First-principles data

We ran LAK on r2SCAN geometries on a Zn atom (bonded to 6 O; 2.37 Å from the defect) at interstitial H (charge +1; as a hydroxyl; nearest metals Zn at 2.4 Å, Zn at 2.5 Å, Ga at 2.6 Å, In at 2.8 Å and Zn at 2.8 Å) in InGaZnO4 (amorphous, quench rate = 270 K/ps) (remark: such values missed their lab check; a learned potential made the glass; includes a lasting rearrangement of the glass) and found that its quadrupole coupling C_Q of ⁶⁷Zn is -15.9 MHz.